* WP2 in C2/m, +1.8% shear strain between [100] and [010]: PET-OMAD-S (machine-learned potential) strain energy E_s 1.485 meV per atom, tangential stress 1.836 GPa
* Rb-In-Pb-Sn compound Rb2In2PbSn in P4mm, No. 99, [001]–[110] shear strain: +3.6%: OFR2 strain energy E_s 1.151 meV per atom, tangential stress 0.272 GPa
* Y2SSe2 in Immm, No. 71, ε_biax = +3% in the (100) plane: WC strain energy E_s 16.22 meV per atom, mean in-plane normal stress in the tension-positive convention 3.191 GPa
* strontium dialuminate (SrAl4O7) in C2/c, No. 15, under uniaxial strain of +1% in the [010] direction: rigid-ion Morse (force field) strain energy E_s 0.545 meV per atom, uniaxial stress (tension positive) 1.393 GPa
* scheelite-type hafnium germanate, under uniaxial strain of -1.2% in the [100] direction: PET-OMat-S (machine-learned potential) strain energy E_s 1.523 meV per atom, uniaxial stress (tension positive) -3.775 GPa
* tetragonal platinum(II) sulfide, -1.5% axial strain along [100] at fixed cross-section: DFT-r2SCAN strain energy E_s 2.886 meV per atom, uniaxial stress (tension positive) -3.338 GPa
* Al4NP2Sb in P-4m2, No. 115, ε_biax = -0.8% in the (110) plane: DFT-PBEsol strain energy E_s 1.095 meV per atom, mean in-plane normal stress in the tension-positive convention -1.181 GPa
* strontium peroxide (SrO2) in C2/c, No. 15, ε_biax = -2.25% in the (001) plane: PET-OMat-S (machine-learned potential) strain energy E_s 6.135 meV per atom, mean in-plane normal stress in the tension-positive convention -2.835 GPa
* sodium lanthanum ruthenium hydride NaLaRuH6 in F-43m, No. 216, [001]–[110] shear strain: +4.5%: PET-OMAD-S (machine-learned potential) strain energy E_s 1.452 meV per atom, tangential stress 1.064 GPa
* chalcopyrite zinc silicon phosphide, ε_biax = -1% in the (100) plane: DFT-r2SCAN strain energy E_s 2.000 meV per atom, mean in-plane normal stress in the tension-positive convention -1.652 GPa
* B2 NiAl in Pm-3m, +1.5% shear strain between [110] and [001]: EAM (force field) strain energy E_s 0.969 meV per atom, tangential stress 1.823 GPa
* magnesium orthotitanate (Mg2TiO4) in P-3m1, No. 164, [1-100]–[0001] shear strain: +4.5%: r2SCAN+D3(BJ)-ATM strain energy E_s 3.140 meV per atom, tangential stress 2.045 GPa
* silica (SiO2) in C2, No. 5, under uniaxial strain of -0.75% in the [100] direction: DFT (LDA) strain energy E_s 0.120 meV per atom, uniaxial stress (tension positive) -0.319 GPa
* ordered Mg0.8Zn0.2O in I4/mmm, No. 139, ε_biax = +2.4% in the (001) plane: DFT-PBEsol strain energy E_s 9.319 meV per atom, mean in-plane normal stress in the tension-positive convention 6.492 GPa
* zirconium trisulfide (ZrS3) in P2_1/m, No. 11, under uniaxial strain of +0.75% in the [100] direction: rev-vdW-DF2 strain energy E_s 0.358 meV per atom, uniaxial stress (tension positive) 0.738 GPa
* MgNaAgSnS4 in I-4, No. 82, under uniaxial strain of +1.6% in the [001] direction: DFT-r2SCAN strain energy E_s 0.362 meV per atom, uniaxial stress (tension positive) 0.302 GPa